Interstitial Fe in monoclinic HfO2 (P21/c) (charge +2, spin 2, about Ci symmetry, nucleus: O with 1 Fe at 1.98 Å and 3 Hf at 2.11 to 2.21 Å, 1.98 Å from the atom with the most spin, mean of 2 alike) was studied in r2SCAN on HSE06 geometries (remark: in a test radical the isotropic part was over 25% off the all-electron value), where its ¹⁷O A_iso equals -11.3 MHz and its A_dip(¹⁷O) (A∥ = A_iso + 2A_dip) equals -2.42 MHz.

An O atom (bonded to 3 In and 1 Zn at 2.01 to 2.34 Å) in a-In–Ga–Zn–O with cation ratio In:Ga:Zn = 3:1:2 (defect-free, quenched sample 7) was studied in LAK on r2SCAN geometries (remark: such values missed their lab check; a learned potential made the glass), where its ¹⁷O quadrupole coupling constant (C_Q) equals 4.08 MHz.

An O atom (bonded to 3 Ga at 1.85 to 1.98 Å) (the higher in coupling of 2 such) in Ga₂O₃ in the amorphous state (defect-free, quenched sample 3) was studied in r2SCAN with semicore states (remark: such values missed their lab check; a learned potential made the glass), where its ¹⁷O quadrupole coupling constant (C_Q) equals 3.87 MHz.

Ti₅Ge₃ (P6₃/mcm, No. 193) (r2SCAN structure) was studied in r2SCAN + Boltzmann transport with a constant relaxation time (remark: this method missed its lab check on Hall coefficients for a constant mean free path; a component's sign depends on the scattering that is assumed), where its ordinary RH at 295 K (H ∥ a, low-field limit, negative if electron-like) equals 0.741 ×10⁻¹⁰ m³/C, its initial slope dρ_H/dB of the ordinary Hall resistivity at 295 K for B ∥ c (negative if electron-like) equals 10.3 ×10⁻¹⁰ m³/C and its orientation-averaged normal Hall coefficient at 295 K (low field, negative for n-type conduction) equals 3.91 ×10⁻¹⁰ m³/C.